DFT results

We ran PBEsol on alpha-Ta5Si3 in I4/mcm and found that its average DOS within approximately ±0.4 eV of the Fermi level is 0.376 states/eV per atom.